Computed values

WMoS3Se (P3m1), +1.5% uniaxial strain along [1-100] / PBE+D3(BJ) / avg. transverse strain ε<sub>T</sub> -0.260 %
tetragonal perovskite SrSnO<sub>3</sub>, +1.5% strain applied along the [001] axis / GGA-PBEsol / avg. transverse strain ε<sub>T</sub> -0.429 %
tetragonal Pb<sub>3</sub>S<sub>2</sub>Te (I4/mmm), -0.5% strain applied along the [001] axis / DFT-LDA / avg. transverse strain ε<sub>T</sub> 0.040 %
hexagonal Ti<sub>9</sub>Nb (P-6m2), -3% strain applied along the [0001] axis / r2SCAN meta-GGA / avg. transverse strain ε<sub>T</sub> 0.909 %
trigonal Mg<sub>2</sub>Cd<sub>3</sub>Zn<sub>3</sub>O<sub>8</sub> (P3m1), +1.2% strain applied along the [0001] axis / GGA-PBEsol / avg. transverse strain ε<sub>T</sub> -0.465 %
NiAs-type SnCu, -1.5% strain applied along the [0001] axis / GGA-PBEsol / avg. transverse strain ε<sub>T</sub> 0.403 %
Ba2CeZrO6 (P4/mmm), +1.2% uniaxial strain along [110] / GGA-PBEsol / avg. transverse strain ε<sub>T</sub> -0.277 %
tetragonal SnPbGe<sub>2</sub> (P-4m2), -3% strain applied along the [001] axis / GGA-PBEsol / avg. transverse strain ε<sub>T</sub> 1.070 %
Ga2CS (R3m), +1% uniaxial strain along [0001] / GGA-PBE / avg. transverse strain ε<sub>T</sub> -0.096 %
BaFe2S4 (I4/m), -0.5% uniaxial strain along [001] / DFT-LDA / avg. transverse strain ε<sub>T</sub> 0.086 %
monoclinic InGaO<sub>3</sub> (Cm), -3.6% strain applied along the [010] axis / GGA-PBE / avg. transverse strain ε<sub>T</sub> 0.894 %
rhombohedral IrCo (R-3m), +1.2% strain applied along the [0001] axis / GGA-PBEsol / avg. transverse strain ε<sub>T</sub> -0.193 %
tetragonal MgSnSeTe (P4/mmm), +1.5% strain applied along the [110] axis / GGA-PBE / avg. transverse strain ε<sub>T</sub> -0.233 %
trigonal VFeC (P3m1), -0.8% strain applied along the [0001] axis / GGA-PBEsol / avg. transverse strain ε<sub>T</sub> 0.210 %
trigonal Sn<sub>2</sub>Si<sub>4</sub>C<sub>3</sub>Ge<sub>3</sub> (P3m1), +0.8% strain applied along the [1-100] axis / rev-vdW-DF2 / avg. transverse strain ε<sub>T</sub> -0.134 %
tetragonal Al<sub>2</sub>PAs (P-4m2), +2% strain applied along the [110] axis / GGA-PBEsol / avg. transverse strain ε<sub>T</sub> -0.660 %
MgGd2Ge2 (P4/mbm), -0.75% uniaxial strain along [001] / GGA-PBE / avg. transverse strain ε<sub>T</sub> 0.229 %
rhombohedral CdZnSn<sub>2</sub>O<sub>6</sub> (R3), +0.75% strain applied along the [0001] axis / GGA-PBEsol / avg. transverse strain ε<sub>T</sub> -0.164 %
Sn2Al (I4/mmm), -3% uniaxial strain along [110] / GGA-PBE / avg. transverse strain ε<sub>T</sub> 1.814 %
InVC2 (P3m1), -1% uniaxial strain along [0001] / GGA-PBE / avg. transverse strain ε<sub>T</sub> 0.230 %
hexagonal TaSiC<sub>2</sub> (P6<sub>3</sub>mc), +4.5% strain applied along the [1-100] axis / GGA-PBE / avg. transverse strain ε<sub>T</sub> -0.934 %
trigonal CaH<sub>12</sub>O<sub>6</sub>Br<sub>2</sub> (P321), -0.5% strain applied along the [0001] axis / GGA-PBEsol / avg. transverse strain ε<sub>T</sub> 0.109 %
ScBi2FeO6 (R3), -1.2% uniaxial strain along [0001] / GGA-PBEsol / avg. transverse strain ε<sub>T</sub> 0.216 %
Ga2InN3 (R3), -0.8% uniaxial strain along [0001] / r2SCAN meta-GGA / avg. transverse strain ε<sub>T</sub> 0.190 %
trigonal BaAuInAs<sub>2</sub> (P3m1), -1.5% strain applied along the [0001] axis / GGA-PBEsol / avg. transverse strain ε<sub>T</sub> 0.258 %
K4SrSe2F2 (P4/mmm), -1.2% uniaxial strain along [001] / PBE+D3(BJ) / avg. transverse strain ε<sub>T</sub> 0.007 %
h-BN (P6<sub>3</sub>/mmc), +1% strain applied along the [1-100] axis / rev-vdW-DF2 / avg. transverse strain ε<sub>T</sub> -0.083 %
tetragonal Pb<sub>3</sub>ZrTi<sub>2</sub>O<sub>9</sub> (P4mm), +2% strain applied along the [110] axis / GGA-PBE / avg. transverse strain ε<sub>T</sub> -1.695 %
trigonal CoAg<sub>2</sub>Al<sub>3</sub> (P3m1), -1% strain applied along the [1-100] axis / GGA-PBE / avg. transverse strain ε<sub>T</sub> 0.384 %
trigonal Ta<sub>2</sub>TiC<sub>3</sub> (P-3m1), -3% strain applied along the [0001] axis / GGA-PBEsol / avg. transverse strain ε<sub>T</sub> 0.778 %
cristobalite-type BPO<sub>4</sub>, -0.5% strain applied along the [110] axis / GGA-PBE / avg. transverse strain ε<sub>T</sub> 0.046 %
W2Mo3N5 (P-6m2), +1.6% uniaxial strain along [0001] / GGA-PBE / avg. transverse strain ε<sub>T</sub> -0.435 %